First-principles data

TiN(001)/P4mm-PbZr₀.₅Ti₀.₅O₃(001)/TiN(001) capacitor under short-circuit boundary conditions, 16 cation planes thick, ending in (Zr,Ti)O2 below and PbO above, ordered alloy, rock-salt TiN strained to fit the film, abrupt single-domain model, polarized away from the top interface, at the interface that the polarization points toward | r2SCAN+rVV10 (remark: not checked against measurements; the electrode is strained by up to 5.5%) | areal density of contacts from the film's Ti to the electrode's N 3.1 per nm² | shortest length of contacts from the film's Ti to the electrode's N 2.06 Å | mean length of contacts from the film's Ti to the electrode's N 2.06 Å | areal density of contacts from the film's O to the electrode's Ti 12.6 per nm² | shortest length of contacts from the film's O to the electrode's Ti 2.19 Å | mean length of contacts from the film's O to the electrode's Ti 2.19 Å